First-principles data

## Pb2Zn3Se3Te2 [R3m]
MACE-MPA-0+D3(BJ) (machine-learned potential) results
atomic volume: 31 Å3/atom

## Si2Sb2Te3Se3 [P1]
rVV10 results
atomic volume: 30 Å3/atom